First-principles data

With rev-vdW-DF2//r²SCAN+rVV10, we obtain for the reaction La-O-H* + HfCl4 → La-O-HfCl3* + HCl (next cycle's ligand exchange; following O-H* + LaCp3 → O-La(C5H5)2* + CpH and then O-La(C5H5)2* + H2O → O-La(C5H5)(OH)* + CpH and then O-La(C5H5)(OH)* + H2O → O-La(OH)2* + CpH; the grafted La is bonded to two O and two OH of the surface) on SiO2(101) surface (α-cristobalite) bearing 4.9 OH/nm² as single silanols (1.63 nm² surface cell) (remark: not checked against measurements; other bonds change too; the reference surface relaxed to a lower form) a net reaction energy including product desorption, from separated reactants to separated products of -0.20 eV, an E_rxn with the gaseous product still adsorbed, relative to the separated reactants of -0.53 eV and a desorption energy of the gaseous product of 0.33 eV.